Computed values

r²SCAN predicts that the Si/amorphous Ti0.6Ta0.4O2.2 interface (remark: a learned potential made the glass; this method failed its lab check) has a density ρ of the insulating film of 5.056 g cm⁻³ and an ε_inf (insulator) of 4.392.

r²SCAN predicts that the InAs/amorphous BeO interface (remark: a learned potential made the glass; this method failed its lab check) has a density ρ of the insulating film of 2.383 g cm⁻³ and an ε_inf (insulator) of 2.650.

r²SCAN gives the GaN/amorphous In0.8Hf0.2O1.6 interface (remark: a learned potential made the glass) a density ρ of the insulating film of 7.111 g cm⁻³ and an ε_inf (insulator) of 4.251.

r²SCAN gives amorphous La0.7Al0.3O0.91N0.39 on Ge (remark: a learned potential made the glass; this method failed its lab check) a density ρ of the insulating film of 5.341 g cm⁻³ and an ε_inf (insulator) of 4.471.